| Formula | Space group | Functional | Result | lab value |
|---|---|---|---|---|
| ScInS₃ | #36 | r2SCAN+rVV10 | volumetric mass density 3.79 g cm⁻³; energy relative to competing phases 82 meV/atom; crystal binding energy relative to isolated atoms 4.63 eV atom⁻¹ | - |
| Ag₃SbTe₄ | #121 | r2SCAN+rVV10 | volumetric mass density 6.10 g cm⁻³; energy relative to competing phases 81 meV/atom; crystal binding energy relative to isolated atoms 2.80 eV atom⁻¹; DOS at the Fermi level 0.12 per eV per atom | - |
| Ca₄GdBi₃ | #188 | DFT-r2SCAN | volumetric mass density 6.11 g cm⁻³; energy relative to competing phases 43 meV/atom; crystal binding energy relative to isolated atoms 3.37 eV atom⁻¹; DOS at the Fermi level 0.24 per eV per atom | - |
| Ni₄Zn₃Si | #123 | DFT-r2SCAN | volumetric mass density 8.34 g cm⁻³; energy relative to competing phases 24 meV/atom; crystal binding energy relative to isolated atoms 3.79 eV atom⁻¹; DOS at the Fermi level 0.36 per eV per atom | - |
| molybdenum diboride | #194 | r2SCAN+rVV10 | volumetric mass density 6.86 g cm⁻³; energy relative to competing phases 108 meV/atom; crystal binding energy relative to isolated atoms 6.55 eV atom⁻¹; DOS at the Fermi level 0.17 per eV per atom | MoB2 (hexagonal, P6/mmm): cohesive energy 6.55 eV per atom (atomization energy from thermochemical data at 298 K); MoB2 (phase not stated): density 7.87 g/cm³ |
| Sr₂Ca₃Bi₄ | #14 | r2SCAN+rVV10 | volumetric mass density 6.22 g cm⁻³; energy relative to competing phases -16 meV/atom; crystal binding energy relative to isolated atoms 3.37 eV atom⁻¹ | - |
| SrCu₄Si | #65 | DFT-r2SCAN | volumetric mass density 6.53 g cm⁻³; energy relative to competing phases 47 meV/atom; crystal binding energy relative to isolated atoms 3.84 eV atom⁻¹; DOS at the Fermi level 0.42 per eV per atom | - |
| CuCrSbO₆ | #102 | r2SCAN+U | volumetric mass density 6.01 g cm⁻³; energy relative to competing phases 55 meV/atom | - |